DFT results

formula & space group & system & method & result & observed \\
\hline
hexagonal Ag$_{3}$ZrB$_{2}$ & P6/mmm & - & PET-OMat-S (machine-learned potential) & lowest ω$_{opt}$(Γ) (< 0 if imaginary) 59.22 cm-1 & - \\
tetragonal RhZr$_{2}$ & I4/mcm & -0.75% (001) biaxial strain & PET-OMat-S (machine-learned potential) & lowest ω$_{opt}$(Γ) (< 0 if imaginary) 72.07 cm-1 & - \\
trigonal NiAl$_{2}$ & P$\bar{3}$m1 & - & revPBE & lowest ω$_{opt}$(Γ) (< 0 if imaginary) 166.4 cm-1 & - \\
orthorhombic lithium metasilicate & Cmc2$_{1}$ & -1.6% (100) biaxial strain & DFT (LDA) & lowest ω$_{opt}$(Γ) (< 0 if imaginary) 212.2 cm-1; one-third of the trace of the high-frequency dielectric tensor 2.757; orientationally averaged refractive index in the long-wavelength limit 1.661 & unstrained Li2SiO3 (Cmc21): refractive index = 1.604 (greatest principal value) \\
tetragonal Au$_{5}$HBr$_{4}$ & I4/mmm & - & PET-OMAD-S+D3(BJ) (machine-learned potential) & lowest ω$_{opt}$(Γ) (< 0 if imaginary) -356.1 cm-1 & - \\
rhombohedral RuZrN$_{2}$ & R$\bar{3}$m & uniaxial strain ε = +1.5% along [11$\bar{2}$0] & SevenNet-0+D3(BJ) (machine-learned potential) & lowest ω$_{opt}$(Γ) (< 0 if imaginary) -167.0 cm-1 & - \\
SnGeO4 & Cmmm & - & DFT (r2SCAN) & lowest ω$_{opt}$(Γ) (< 0 if imaginary) 133.3 cm-1 & - \\
trigonal K$_{4}$SbTaO$_{6}$ & P3 & uniaxial strain ε = -4.5% along [0001] & DFT (PBE) & lowest ω$_{opt}$(Γ) (< 0 if imaginary) 59.92 cm-1 & - \\